Simulation summary

compound & space group & functional & remark & result \\
\hline
InTi$_{5}$N$_{4}$ & No. 164 & r²SCAN & the magnetic order is undecided & largest atomic moment 0.20 μB; magnetisation 0.00 T; size of the spin polarisation at Fermi level 0.00 %; lead of parallel spins over the best other order -1.1 meV per magnetic atom \\
SrIrO$_{3}$ & No. 148 & r²SCAN & the magnetic order is undecided & largest atomic moment 0.45 μB; magnetisation 0.00 T; size of the spin polarisation at Fermi level 0.00 %; lead of parallel spins over the best other order -1 meV per magnetic atom \\
NaBa3O2 & Pmmn & r²SCAN & the magnetic order is undecided & largest atomic moment 0.01 μB; magnetisation 0.02 T; size of the spin polarisation at Fermi level 13 % \\
CuPdO$_{2}$ & No. 47 & HSE & - & largest atomic moment 0.68 μB; magnetisation 0.00 T; lead of parallel spins over the best other order -22 meV per magnetic atom \\
perovskite SrOsO$_{3}$ & No. 62 & r²SCAN & - & largest atomic moment 0.99 μB; magnetisation 0.38 T; size of the spin polarisation at Fermi level 93 %; lead of parallel spins over the best other order 45 meV per magnetic atom \\
LiMnF$_{3}$ & No. 158 & r²SCAN+U & the magnetic order is undecided & largest atomic moment 4.24 μB; magnetisation 0.34 T; lead of parallel spins over the best other order -10 meV per magnetic atom \\
Fe$_{2}$CrVO$_{6}$ & No. 146 & r²SCAN+U & - & largest atomic moment 3.91 μB; magnetisation 0.00 T; lead of parallel spins over the best other order -126 meV per magnetic atom \\
CuTa$_{2}$O$_{6}$ & No. 14 & r²SCAN+U & - & largest atomic moment 0.74 μB; magnetisation 0.00 T; lead of parallel spins over the best other order -2 meV per magnetic atom \\